Q: What does r2SCAN give for Sr4AgAu [P4/mmm, no. 123]?
A: The magnetization M is 0.02 μ_B/atom.

Task: estimate the r2SCAN result for Li6Hf2O7 [C2/c, no. 15].
Answer: formation energy per atom -2.82 eV atom⁻¹

Task: estimate the r2SCAN result for ScCoZn3 [P-1, no. 2].
Answer: density of states at the Fermi level 0.51 per eV per atom

Q: What does r2SCAN give for Sc2Pt2Au [P4/mbm, no. 127]?
A: The average Bader volume of Sc is 10.2 Å^3, the average Bader volume of Pt is 23.6 Å^3 and the average Bader volume of Au is 24.0 Å^3.